PBE0-D3(BJ)//ωB97X-D3(BJ) predicts that the vapor-phase conversion of ZrH₂Cl₂ and AlH₃ into ZrH₃Cl and AlH₂Cl by exchange of ligands (remark: not checked against measurements) has a reaction enthalpy at 298 K of 56.9 kJ/mol.
r²SCAN predicts that a free-standing 0.8 nm thick (010) film of Ru2Si in Pnma (4 atomic layers) (remark: this method missed its lab check on elements' work functions) has a work function of 4.79 eV.
LAK ΔSCF on r²SCAN geometries predicts that the nearest metal to an H on metal at an O vacancy holding two H (charge 0) in In-Ga-Zn oxide (amorphous, 4:1:1 metal atomic ratio) (remark: not checked against measurements; a learned potential made the glass; some sites include a lasting rearrangement of the glass) has a core-level In 3d binding-energy shift (relative to its element's mean in the defect-free film, mean over 10 sites where that is In) of 0.00 eV, a core-level In 3d binding-energy shift (relative to its element's mean in the defect-free film, lowest of 10 sites where that is In) of -0.55 eV, a core-level In 3d binding-energy shift (relative to its element's mean in the defect-free film, highest of 10 sites where that is In) of 0.35 eV, a scatter (1σ) of the core-level In 3d binding-energy shift (over 10 sites where that is In) of 0.26 eV, a core-level In 3d binding-energy shift (relative to its element's mean in the defect-free film, mean over the 4 sites where it's bonded to 4 O and 1 H) of 0.11 eV and a core-level In 3d binding-energy shift (relative to its element's mean in the defect-free film, mean over the 5 sites where it's bonded to 5 O and 1 H) of -0.08 eV.
r²SCAN ΔSCF predicts that an O atom (neighbours In at 2.12 Å (which has 5 O), In at 2.13 Å (5 O), Zn at 2.21 Å (5 O), In at 2.36 Å (6 O); 2.03 Å from the defect) at an O vacancy holding one H (charge +1; as H on metal; the missing O was bonded to 4 In; nearest metals In at 2.0 Å, In at 2.3 Å, In at 2.5 Å, In at 2.9 Å and Zn at 3.4 Å) in amorphous In-Zn-O with In:Zn = 5:1 (remark: not checked against measurements; a learned potential made the glass; without the cell's charged background, about 0.2 eV higher per unit of positive charge) has a core-level O 1s binding-energy shift (relative to its element's mean in the defect-free film) of -0.15 eV.
r²SCAN+rVV10 predicts that the reaction Ga-O-H* + ZnEt2 → Ga-O-ZnEt* + C2H6 (next cycle's ligand exchange; following O-H* + GaMe3 → O-GaMe2* + CH4 and then O-GaMe2* + H2O → O-GaMe(OH)* + CH4 and then O-GaMe(OH)* + H2O → O-Ga(OH)2* + CH4; the grafted Ga is bonded to one O and one OH of the surface) on SiO₂(101) (α-cristobalite, 4.9 single silanols/nm²) (1.63 nm² cell) (remark: not checked against measurements; the starting surface has a lower form) has an adsorption energy before reaction (negative if bound) of -0.81 eV, a reaction energy (from the separated reactants to the separated products) of -1.32 eV, a reaction energy (from the separated reactants to the adsorbed products, before desorption) of -1.64 eV and a desorption energy of the gaseous product of 0.32 eV.
HSE06 on r²SCAN geometries gives an O atom (bonded to 3 Ga; 2.74 Å from the defect) at an O vacancy holding one H (charge -1; as H on metal; the missing O was bonded to 3 Ga; nearest metals Ga at 1.6 Å, Ga at 2.1 Å, Ga at 2.9 Å, In at 3.1 Å and In at 3.4 Å) in amorphous In-Ga-O with In:Ga = 1:2 (remark: such values missed their lab check; a learned potential made the glass; metals trap two of the electrons, and in HSE06 such forms are almost never as stable as charge +1; includes a lasting rearrangement of the glass) a quadrupole coupling C_Q of ¹⁷O of 6.90 MHz.
r²SCAN+rVV10 gives a HfSe₂-supported HfSSe layer (S-Hf-Se upward) in AbC AcB registry (sites lettered from the bottom, anions in capitals, strained to a common lattice) (remark: not checked against measurements) a valence band maximum relative to the vacuum above (at Γ) of -5.843 eV, a share of the valence band maximum on layer 1 from the bottom of 99 %, a share of the valence band maximum on layer 2 from the bottom of 1 %, a conduction band minimum relative to the vacuum above (at M) of -5.035 eV, a share of the conduction band minimum on layer 1 from the bottom of 70 % and a share of the conduction band minimum on layer 2 from the bottom of 30 %.
harmonic transition-state theory on RPBE//rev-vdW-DF2 gives the reaction AlCpCl* → AlCl* + (Cp)* on Al/Cu-terminated η2-CuAl(001) (axes b < c < a) a log10 of the forward rate constant in s⁻¹ (200 °C) of 5.7, a log10 of the forward rate constant in s⁻¹ (300 °C) of 6.7, a log10 of the forward rate constant in s⁻¹ (400 °C) of 7.5 and a log10 of the backward rate constant in s⁻¹ (300 °C, per site at unit coverages) of 7.8.
LAK on r²SCAN geometries predicts that an O atom (bonded to 1 In and 2 Ga at 1.86 to 2.24 Å) in In-Ga-Zn oxide (amorphous, 2:3:1 metal atomic ratio) (defect-free, quenched sample 4) (remark: such values missed their lab check; a learned potential made the glass) has a quadrupole coupling C_Q of ¹⁷O of 5.36 MHz.
r²SCAN gives the 11 non-hydroxyl O atoms (those within 4 Å of the defect) at interstitial H (charge +1; as a hydroxyl; nearest metals Zn at 2.4 Å, Ga at 2.5 Å, Zn at 2.5 Å, In at 2.9 Å and In at 3.1 Å) in In-Ga-Zn oxide (amorphous, 3:2:1 metal atomic ratio) (remark: not checked against measurements; a learned potential made the glass; without the cell's charged background, about 0.2 eV higher per unit of positive charge) a mean initial-state O 1s binding-energy shift (relative to the same atoms without the defect) of 0.07 eV.
HSE predicts that a SH-treated Si dangling bond (N3 back-bonded) near the Si₃N₄/GaN interface on the polar faces (1.0 Å into the amorphous Si3N4 from interface 2, the N face, (000-1), of GaN against Si3N4) (remark: one site in one model; the site was built around H, so may be tight; a lower structure may be missing; a nearby site is lower; a lower state of another sort isn't counted; not checked against measurements) has a binding energy (positive if bound) relative to a free SH radical (charge +1 before and after) of 0.35 eV.
r²SCAN+rVV10//rev-vdW-DF2 gives Si₃H₈* dissociation to SiH₃SiH₂* and SiH₃* on the Si-terminated Mo₃Si(110) surface at a precoverage of 8.9 Cl nm⁻² (1.35 nm² cell) (remark: the same calculation in rev-vdW-DF2 missed its lab check on clean surfaces' barriers; the layer rearranges into a higher form than its reference, and a lower one may exist; DFT didn't follow the whole path; it binds differently on the clean surface) an energy of the transition state less that on the clean surface, both relative to the gas of 3.75 eV.
r²SCAN + T-matrix and Boltzmann transport gives Mg_Ga in corundum-type gallium oxide (charge +1, no free-carrier scattering, 1e20 defects/cm³) (remark: this method missed its lab check on dopants that give free carriers; the defect's scattering is probably a little low) a mean phonon-defect scattering rate (1.5 THz) of 2.1 ns⁻¹, a mean phonon-defect scattering rate (2 THz) of 6.6 ns⁻¹, a mean phonon-defect scattering rate (3 THz) of 40 ns⁻¹, a mean phonon-defect scattering rate (4 THz) of 91 ns⁻¹, a mean phonon-defect scattering rate (6 THz) of 95 ns⁻¹ and a mean phonon-defect scattering rate (8 THz) of 150 ns⁻¹.
PBEsol on r²SCAN geometries gives interstitial B in amorphous Ni₅₀Ta₅₀ (relaxed from the largest voids, mean over sites) (remark: the same calculation in r2SCAN missed its lab check; a learned potential made the glass; single hops understate the barrier to diffusion) a barrier of the easiest single hop of 1.10 eV.
RPBE//rev-vdW-DF2 predicts that the reaction Ir(C2H4)2(Cp)* → Ir(C2H4)2* + (Cp)* on Ir(211) precovered with 7.7 CO per nm² (1.82 nm² cell) (remark: the barrier may be too high, as the path starts above the reactants' lowest state; the clean surface was searched harder than the layer; DFT didn't follow the whole path; it binds differently on the clean surface) has an energy of the transition state less that on the clean surface, both relative to the gas of 8.00 eV.
r²SCAN predicts that V_O near the interface of an amorphous Al₂O₃ layer on bixbyite In₂O₃(001) (4.1 Å into the amorphous Al2O3 from interface 2, at a site bonded to 3 Al) (remark: one site in one model; one charge is only metastable; a nearby site is lower; a lower state of another sort isn't counted; not converged with the cell's size; a lower structure may be missing; the same calculation in HSE06 missed its lab check) has a transition level above valence band of bixbyite In2O3 (+2/0) of 3.56 eV.
HISS gives H_i in a-In-Ge-O (In:Ge = 5:1) (mean over samples, Fermi level at the conduction band minimum, against ½H2) (remark: a learned potential made the glass; the activation energy is too high, to judge by measurements on In-Ga-Zn oxides) a lowest formation energy plus long-range migration barrier (charge +1) of 0.17 eV.
LAK on r²SCAN geometries predicts that InAlP2 (P-4m2) with Be on 3.12% of the In sites (3.4×10²⁰ cm⁻³) (ordered alloy, periodic array of neutral dopants, at the undoped r2SCAN lattice, no spin-orbit coupling) (remark: not checked against measurements) has a Fermi level below the valence band edge (undoped host with as many holes in rigid bands) of 0.142 eV and a density of states at the Fermi level (undoped host with as many holes in rigid bands) of 4.5e+21 per eV per cm³.
HSE gives the Hf_Al–Be_Al complex in aluminum nitride (AlN) (in its lowest form at each charge) (remark: not checked against measurements) a lowest principal value of the elastic dipole (positive if it expands the crystal) (charge 0) of -0.9 eV, a middle principal value of the elastic dipole (positive if it expands the crystal) (charge 0) of 6.6 eV and a highest principal value of the elastic dipole (positive if it expands the crystal) (charge 0) of 7.0 eV.
ωB97X-D3(BJ) predicts that the gas-phase protolysis Rh(C2H4)2Cp + CH3CH2OH → Rh(CH3CH2O)(C2H4)2 + CpH has a reaction entropy at 298 K and 1 bar of 6.3 J/(mol K) and a zero-point contribution to the reaction enthalpy of -9.0 kJ/mol.
HSE06 on r²SCAN geometries gives an In atom (bonded to 5 O; to 6 O without the defect; 2.41 Å from the defect) at an O vacancy holding two H (charge +2; as one H on metal and a hydroxyl; the missing O was bonded to 3 In and 1 Zn; nearest metals In at 2.0 Å, Zn at 2.3 Å, In at 2.4 Å, In at 2.8 Å and Zn at 2.8 Å) in In-Ga-Zn oxide (amorphous, 2:1:3 metal atomic ratio) (remark: such values missed their lab check, which had only other elements; a learned potential made the glass) a quadrupole coupling C_Q of ¹¹⁵In of -256 MHz.
rev-vdW-DF2 predicts that solid Pb(C14H24P)2 (C14H24P has SMILES Cc1c(C(C)(C)C)[p-]c(C(C)(C)C)c1C) (molecular crystal, space group P21/c, 4 formula units per primitive cell) has a density of 1.518 g/cm³ and a lattice constant along the unique axis of 15.340 Å.
r²SCAN gives H_i in the interface region of Al₂O₃ on As-terminated GaAs(001) (8.8 Å into the GaAs from interface 1, the upper As-terminated (001) face of GaAs against Al2O3, bonded to 1 As + 1 Ga at charge +1, bonded to 1 Ga at charge -1) (remark: one site in one model; the same calculation in HSE06 missed its lab check) an effective correlation energy U (charge 0) of -0.75 eV.
r²SCAN on HSE06 geometries predicts that C on B's site next to a vacancy of N in h-BN in P63/mmc (at the measured lattice, charge +1, spin 1/2, about C2v symmetry, nucleus: B with 3 N at 1.44 to 1.50 Å, 2.45 Å from the atom with the most spin, mean of 2 alike) (remark: in a test radical the isotropic part was over 25% off the all-electron value) has an isotropic ¹¹B hyperfine coupling a of 7.38 MHz and an axial ¹¹B hyperfine coupling b (A∥ = a + 2b) of 1.75 MHz.